{"formula": "Ba2Fe2O5", "sg": "Pmna", "xc": "r2SCAN+rVV10", "heat of formation [eV per atom]": -2.35}
{"formula": "LiScAs2O7", "sg": "No. 5", "xc": "hybrid DFT (HSE06)", "calculated band gap E_g [eV]": 5.90}
{"formula": "Li3MoBr6", "sg": "No. 160", "xc": "r2SCAN+D4", "maximum local magnetic moment [μ_B]": 1.98, "μ_0M_s [T]": 0.00}
{"formula": "TbCr2Si2", "sg": "No. 139", "xc": "DFT (r2SCAN)", "crystallographic density D_x [g/cm^3]": 6.23, "energy above the lowest-energy combination of other phases [meV/atom]": -95, "electronic density of states at the Fermi level N(E_F) [per eV per atom]": 0.42}
{"formula": "LiYSe2", "sg": "R-3m", "xc": "r2SCAN+rVV10", "cell volume per atom [Å^3/atom]": 22.8}
{"formula": "La3Al2Ge2", "sg": "Immm", "xc": "DFT (r2SCAN)", "magnetic moment per atom [Bohr magnetons per atom]": 0.00}
{"formula": "MoSBr", "sg": "No. 216", "xc": "DD-r2SCANH with spin-orbit coupling", "calculated band gap E_g [eV]": 1.89}
{"formula": "Na2Mn3O6", "sg": "C2/m", "xc": "r2SCAN+U", "remark": "the magnetic order is undecided", "maximum local magnetic moment [μ_B]": 4.10, "μ_0M_s [T]": 0.00, "energy of the lowest non-ferromagnetic order relative to the ferromagnetic state [meV per magnetic atom]": -34}
{"formula": "manganese orthosilicate", "sg": "No. 70", "case": "transition: Néel", "measured": "Mn2SiO4 (orthorhombic, Pnma): Curie-Weiss temperature -163 K", "xc": "r2SCAN+U fit to orders", "Néel temperature in the mean-field approximation from a fit to the energies of magnetic configurations [K]": 152, "Curie-Weiss temperature from energy mapping [K]": -144, "magnon bandwidth from energy mapping [meV]": 18, "magnon velocity from energy mapping [km s⁻¹]": 5.3}
{"formula": "CoNi14In7", "sg": "No. 38", "xc": "DFT (PBEsol)", "remark": "the magnetic order is undecided", "magnetic moment per atom [Bohr magnetons per atom]": 0.00}
{"formula": "zirconium dibromide", "sg": "No. 160", "measured": "ZrBr2 (phase not stated): formation enthalpy -410 kJ/mol", "xc": "r2SCAN+rVV10", "heat of formation [eV per atom]": -1.51}
{"formula": "TlSnSbSe3", "sg": "No. 173", "xc": "r2SCAN+rVV10", "crystallographic density D_x [g/cm^3]": 6.14, "cohesive energy [eV per atom]": 3.16}
{"formula": "Sc2Ir5B3", "sg": "No. 127", "xc": "DFT (r2SCAN)", "magnetic moment per atom [Bohr magnetons per atom]": 0.00}
{"formula": "HgRh2SnSe4", "sg": "P2/m", "xc": "DFT (r2SCAN)", "K_0 [GPa]": 67}
{"formula": "ThMn2Ga2", "sg": "I4/mmm", "xc": "DFT (r2SCAN)", "heat of formation [eV per atom]": -0.47}
{"formula": "Cs2KTlI6", "sg": "No. 225", "xc": "a learned potential, which relaxed it where DFT didn't", "MLIP-optimized volume [Å^3/atom]": 46.64, "ΔE_f (MLIP-only relaxation) [eV per atom]": -1.112, "energy above hull after MLIP-only relaxation [meV/atom]": 98}